{"compound": "reaction Ru(chd)(CO)3* → Ru(CO)3* + chd* on Ru(10-15)", "system": "chd: 1,3-cyclohexadiene", "method": "r²SCAN+rVV10//rev-vdW-DF2", "remark": "this method puts whole depositions too far uphill", "reaction energy (each species adsorbed separately) [eV]": -1.75}
{"compound": "reaction Mo((CH3)3CN)* → Mo(CH3C(CH2)(CH3)N)* + H* on Mo(110)", "method": "r²SCAN+rVV10//rev-vdW-DF2", "remark": "this method puts whole depositions too far uphill; a bond is so stretched that an adsorbate may be little more than its pieces; a ligand is bound by another atom than usual", "reaction energy (each species adsorbed separately) [eV]": -0.27}